According to MS2, Ba4SeSH4 in Cmmm (remark: doubtful: it includes the strain energy of another functional's geometry) has an energy of mixing from Ba2SeH2 and Ba2SH2 in the I4/mmm structure of 3.544 meV/atom.